DFT results

Formula; Space group; Case; Functional; Near-Fermi-level density of states (DOS, window half-width ≈ 0.2 eV) [states/eV per atom]; Fermi velocity averaged over the Fermi surface [10⁵ m/s]
CrRh; Pmma; +5.4% shear strain between [010] and [001]; LAK; 1.062; 3.405